{"compound": "Σ51 (551)[1-10] symmetric tilt grain boundary in fluorite CoSi2", "method": "PBEsol + Landauer transport", "remark": "the same calculation in r2SCAN missed its lab check on pure metals' clean boundaries; may include another fault beside the boundary; a lower structure may exist; may depend on the cell's size", "area-normalized resistance [fΩ m²]": 2.02, "mean electron reflection probability [%]": 62.0, "Landauer conductance per unit area [×10¹⁵ S/m²]": 0.3070}
{"compound": "Al substituting for Ru at the asymmetric 52.2° grain boundary (3 -4 0)/(2 -11 10) (Σ75) in CsCl-type RuAl", "system": "lowest arrangement found, 5.99 antisite atoms per nm²", "method": "LAK + Landauer transport", "remark": "the same calculation in r2SCAN missed its lab check on pure metals' clean boundaries; a lower structure may exist; may depend on the cell's size", "area-normalized resistance [fΩ m²]": 2.80, "mean reflection coefficient for electrons arriving from the (3 4̄ 0) grain [%]": 79.1, "mean reflection coefficient for electrons arriving from the (2 1̄1 10) grain [%]": 79.2, "Landauer conductance per unit area [×10¹⁵ S/m²]": 0.2826}
{"compound": "the asymmetric 8.2° tilt grain boundary about [0001], (1 -2 1 0)/(3 -8 5 0) in hcp Ru", "method": "LAK + Landauer transport", "remark": "the same calculation in r2SCAN missed its lab check; a lower structure may exist", "area-normalized resistance [fΩ m²]": 0.283, "mean reflection coefficient for electrons arriving from the (1 2̄ 1 0) grain [%]": 29.0, "mean reflection coefficient for electrons arriving from the (3 8̄ 5 0) grain [%]": 29.7, "Landauer conductance per unit area [×10¹⁵ S/m²]": 1.038}
{"compound": "asymmetric 43.2° grain boundary (5 -8 4)/(-10 -2 1) (Σ35) in fcc Rh", "method": "r²SCAN + Landauer transport", "remark": "this method missed its lab check", "area-normalized resistance [fΩ m²]": 0.433, "mean reflection coefficient for electrons arriving from the (5 8̄ 4) grain [%]": 49.2, "mean reflection coefficient for electrons arriving from the (1̄0 2̄ 1) grain [%]": 51.1, "Landauer conductance per unit area [×10¹⁵ S/m²]": 1.159}